DFT results

| Crystal | Functional | Volume [Å³/atom] |
|---|---|---|
| zincblende MgSe | PET-MAD-S 1.6 (machine-learned potential) | 26.4 |